{"formula": "SiO2", "case": "recoiling O atom, α-quartz structure, bonded to 2 Si, 180-atom cell at 0 K, kicked along [1 -0.75 -0.25 0.2], 66° from pointing at a bonded neighbour, on a line that passes 1.4 Å from the O atom 3.0 Å ahead, one trajectory after a recoil of 17.2 eV", "xc": "r2SCAN molecular dynamics", "number of oxygen vacancies remaining": 1, "number of silicon vacancies remaining": 0.00, "final count of defect atoms (interstitials + shifted atoms + antisites)": 2, "N_repl (same-species replacements)": 0.00, "final PKA displacement [angstrom]": 3.4}